{"formula": "RhPtO4", "sg": "#65", "case": "In_Rh, 1 of 4 replaced", "xc": "LAK", "remark": "doubtful: it includes the strain energy of another functional's geometry", "substitution energy [eV]": -1.35}